Formula & Space group & System & Theory & Result \\
\hline
Ru₂VZn & Immm & - & HSE & theoretical band gap 0.0 eV \\
pseudobrookite O₅Sc₂Ti & - & - & HSE & cell parameter a 3.864 Å; length of lattice vector b 10.24 Å; c-axis lattice parameter 10.04 Å; calculated density 3.642 g cm⁻³; mean nearest-neighbor separation 1.963 Å; min. internuclear distance 1.847 Å \\
C₂CoLa & Cc & Ni_Co defect, 1 in 8 & GGA-PBEsol & theoretical energy of the lowest unoccupied state relative to the highest occupied state 0.000 eV \\
Ta4Pt5Zn & P4/mmm & (101) surface, 8.3 Å film & HSE & E_vac − EF 4.5 eV \\
Ir2Ni & - & (001) film, about 12 Å thick ({110} on the underlying cubic axes), with Rh for the outermost Ir & DFT-LDA & DOS near EF (about ±0.2 eV) 1.512 states/eV per atom \\
Ag₃Pt & P-6m2 & Ga_Pt defect, 1 in 9 & GGA-PBEsol & substitutional energy -0.5 eV \\
BiO₃Sc & P-1 & neutral Sc_Bi defect, 30-atom cell, from the pure elements & GGA-PBEsol & E_f -5.1 eV \\
BaCa2Br6 & P-31m & - & HSE & cell parameter a 7.473 Å; c-axis lattice parameter 6.970 Å \\